DFT results

With r2SCAN ΔSCF on r2SCAN+rVV10 geometries, we obtain for a C atom (bonded to 3 H and C; one of 4 alike) of intact adsorbed Zr(NEtMe)4 on CoSi₂(111) (bare, Si-Co-Si termination) (adsorbed at a surface density of 0.91 × 10¹⁴ per cm²) (remark: not checked against measurements) a core-level C 1s binding-energy shift (relative to C bonded to 3 H and C in gaseous Zr(NEtMe)4, after adding the adsorbate-free surface's work function) of 0.26 eV, an initial-state part of the C 1s shift (relative to C bonded to 3 H and C in gaseous Zr(NEtMe)4, after adding the adsorbate-free surface's work function) of 2.00 eV and a final-state (screening) part of the C 1s shift (relative to C bonded to 3 H and C in gaseous Zr(NEtMe)4, after adding the adsorbate-free surface's work function) of -1.74 eV.
Calculations on the Mg_C–O_C complex in cubic diamond (carbon) (charge -2, atom: C with 3 C at 1.47 to 1.49 Å and 1 Mg at 1.85 Å, 1.8 Å from the defect) with HSE06 ΔSCF on r2SCAN geometries (remark: such values missed their lab check) yield a C 1s XPS chemical shift relative to the defect-free host of -4.88 eV.
Calculations on Mo₃Cu₂Se₄ in P-1, no. 2 (r2SCAN-relaxed structure, a < b < c) with r²SCAN yield an average carrier speed at the Fermi level of 1.63 ×10⁵ m/s.
With r²SCAN, we obtain for Ga migration by the vacancy mechanism in CuAl2 in I4/mcm (on Al's site, paired with a vacancy of Al) (remark: not checked against measurements) a vacancy–solute binding energy, positive for attraction of 0.08 eV.
Calculations on an O atom (bonded to 1 In, 1 Ga and 2 Zn at 1.87 to 2.17 Å) in non-crystalline In–Ga–Zn oxide with [In]:[Ga]:[Zn] = 1:1:4 (quenched sample no. 2, free of defects) with LAK on r2SCAN geometries (remark: such values missed their lab check; a learned potential made the glass) yield a NQCC C_Q for ¹⁷O of 2.16 MHz.
Calculations on the aqueous cleavage of the Hf-O bond of Hf(OH)3-OAl(OH)2(H2O) (a cluster model of doped or mixed HfO2) by HF2⁻ (1 M etchant, 3 more waters treated explicitly, bond from the metal to the incoming group forms first) with r2SCAN-D4/SMD//B3LYP-D4 (remark: this method missed its lab check; the metal has fewer neighbors than in many solids, so may react far more easily than its film; the metal may hold too few waters; ωB97M-V's barriers on metals are below measured ones; forms with a further bridge, which can be much lower, were left out) yield a Δ‡G at 25 °C (greatest increase from the reactants or any preceding local minimum) of 53.4 kJ/mol and a base-10 logarithm of the per-bond Eyring rate in s⁻¹ at 25 °C and an etchant concentration of 1 mol L⁻¹ of 3.4.
Calculations on gaseous Rh(CNMe) (name: (methyl isocyanide)rhodium) with ωB97M-V//ωB97X-D3(BJ) yield a Rh 4d contribution to the orbital from which the electron is removed in vertical ionisation of 60 %, a Rh 5s contribution to the orbital from which the electron is removed in vertical ionisation of 30 %, a C 2p contribution to the orbital from which the electron is removed in vertical ionisation of 5 % and a r.m.s. radius of the orbital that loses an electron on vertical ionisation of 1.5 Å.
Calculations on the reaction 1/2 H2(g) → H(surface) on 4H-SiC(0001), with one H on each top Si atom, after adsorbing 12.2 H per nm² (surface unit cell of 0.98 nm²) with rev-vdW-DF2//r2SCAN+rVV10 (remark: r2SCAN+rVV10 missed its lab check on metals; a rebuilt layer, which a real surface needn't reach; on the hexagonally stacked one of this polytype's two terraces) yield a mean energy of reaction for building up this coverage from zero of 0.20 eV and a mean energy change of the reaction on going from 8.1 nm⁻² to this coverage of 0.29 eV.
Calculations on the point defect Ge_B in cubic boron arsenide in F-43m, no. 216 (charge state +1, free-carrier scattering neglected, defect concentration 1 × 10²⁰ cm⁻³) with PBEsol (partly with r2SCAN force constants) + T-matrix and Boltzmann transport (remark: the same calculation in r2SCAN missed its lab check on dopants that give free carriers; from a small supercell, whose images affect the defect strongly) yield a LTC at 300 K with a 20 nm boundary MFP of 19.2 W/mK, a LTC at 300 K with a 100 nm boundary MFP of 55.1 W/mK and a LTC at 300 K with a 1000 nm boundary MFP of 119 W/mK.
Calculations on CpH adsorbed on Si-terminated MnP-type RhSi(011) (axes b < a < c) with optB88-vdW//rev-vdW-DF2 (remark: the same calculation in rev-vdW-DF2 missed its lab check) yield a binding energy to the surface (negative if bound) of -1.75 eV and a formation energy relative to CH₄(g) and H₂(g) of 4.22 eV.
Calculations on the gas-phase protolysis Ru(CH3)Cp(CO)2 + HCl → RuCpCl(CO)2 + CH4 with transition-state theory with Eckart tunneling on ωB97M-V//ωB97X-D3(BJ) (remark: this method missed its lab check on rates; one step's saddle wasn't found in DFT) yield a log10 per-collision reaction probability (HPL, 100 °C) of -15.2, a log10 per-collision reaction probability (HPL, 200 °C) of -12.8, a log10 per-collision reaction probability (HPL, 300 °C) of -11.3 and a log10 per-collision reaction probability (HPL, 400 °C) of -10.1.
Calculations on the model's 13 O atoms bonded to three W and one Hf in the amorphous HfO2 in a stack of sandwich of non-crystalline HfO₂ between tungsten (110) slabs enriched in oxygen by 6.2 atoms per nm² with PBEsol on r2SCAN geometries (remark: atoms' shifts narrowly missed their lab check; one small model of the interface; the stack has a lower, rebuilt form; the shift's zero is unsure by a few tenths of an eV) yield an average initial-state O 1s chemical shift referenced to the mean peak position in amorphous HfO₂ between 3 and 5.5 Å from the metal of 0.87 eV, a minimum initial-state O 1s core-level shift relative to the mean line in amorphous HfO₂ 3 to 5.5 Å from the metal of 0.48 eV and a highest oxygen 1s core-level binding-energy shift (initial state) from the average over the amorphous HfO₂ region 3 to 5.5 Å from the metal of 1.33 eV.